* dittmarite-type KH2NiPO5(1 0 0) slab, 5.5 Å film: r2SCAN ionization energy 5.43 eV
* AlCaB3O7 (space group No. 67), neutral missing Al atom (v_Al), 48-atom cell: r2SCAN calculated largest energy gap near the Fermi level 4.570 eV, calculated energy of the lowest unoccupied state relative to the highest occupied state 0.000 eV
* ordered RbAl0.75In0.25BiH (space group No. 156): MACE-MPA-0 (machine-learned potential) elastic Debye temperature θD 147.6 K
* Ni3PdLa2As4 (space group No. 115), neutral missing La atom (v_La), 30-atom cell, from the pure elements: r2SCAN+rVV10 (remark: doubtful: it includes the strain energy of another functional's geometry) energy of formation 5.14 eV
* Ga2Co5Mn(1 0 0) slab (space group No. 139), 4.0 Å film: HSE06 calculated Eg 0.00 eV
* SrLaCuTe3 (space group P21/m): r2SCAN-L electron effective mass m* 0.50 m₀
* alpha-HGaO2(0 1 0) slab, 4.5 Å film: r2SCAN electron affinity 5.33 eV
* CrGeO4 (space group No. 109): optB88-vdW+U maximum local spin moment 2.252 Bohr magnetons